[WC] CuAuSn (F-43m), neutral Sn-on-Au antisite, 24-atom cell: density of states within about 0.4 eV of the Fermi level = 0.356 states/eV per atom
[OFR2] CeAu4Zn2 (I4/mmm): density of states within about 0.4 eV of the Fermi level = 0.876 states/eV per atom, spin polarisation near the Fermi level = 50.93 %, largest spin moment on one atom = 0.763 μB